First-principles data

[LAK on r²SCAN geometries] InGaZnO4 (amorphous, low density, 5.24 g/cm³), In atom (bonded to 6 O at 2.10 to 2.50 Å), pristine, quenched model 2 (remark: such values missed their lab check, which had only other elements; a learned potential made the glass): C_Q(¹¹⁵In) = -243 MHz
[r²SCAN with semicore states] amorphous In-Ga-Zn oxide (In:Ga:Zn = 4:1:1), In atom (bonded to 6 O at 2.11 to 2.24 Å), defect-free, quenched sample 1 (remark: such values missed their lab check, which had only other elements; a learned potential made the glass): C_Q(¹¹⁵In) = 138 MHz
[DFT (r2SCAN)] amorphous In-Ga-Zn-O (In:Ga:Zn = 4:2:3), In atom (bonded to 4 O and 1 H; to 6 O without the defect; 2.16 Å from the defect) at an O vacancy holding two H (charge +2; as one H on metal and a hydroxyl; the missing O was bonded to 4 In; nearest metals In at 2.1 Å, In at 2.3 Å, In at 2.6 Å, In at 2.6 Å and In at 3.3 Å) (remark: such values missed their lab check, which had only other elements; a learned potential made the glass): C_Q(¹¹⁵In) = 355 MHz, EFG asymmetry parameter η = 0.37
[DFT (r2SCAN)] amorphous In-Ga-Zn-O (In:Ga:Zn = 3:1:1), In atom (bonded to 6 O; 3.82 Å from the defect) at an O vacancy holding one H (charge +1; as H on metal; the missing O was bonded to 3 In; nearest metals In at 2.1 Å, In at 2.1 Å, In at 2.1 Å, Ga at 3.5 Å and In at 3.8 Å) (remark: such values missed their lab check, which had only other elements; a learned potential made the glass; the sign means little, as η is near 1): C_Q(¹¹⁵In) = 161 MHz, EFG asymmetry parameter η = 0.98